BaPdAl [#129] | r2SCAN+rVV10 (remark: metallic, and in good metals electrons carry most of the heat) | B/G ratio: 1.68 | P-wave velocity V_P: 2.47 km/s | transverse acoustic velocity: 1.42 km/s | average sound velocity: 1.58 km/s | Debye temperature: 156 K | minimum lattice thermal conductivity κ_min: 0.33 W/(m K)
BaCu2 [#191] | r²SCAN (remark: metallic, and in good metals electrons carry most of the heat) | B/G ratio: 2.06 | P-wave velocity V_P: 3.45 km/s | transverse acoustic velocity: 1.87 km/s | average sound velocity: 2.09 km/s | Debye temperature: 214 K | minimum lattice thermal conductivity κ_min: 0.47 W/(m K)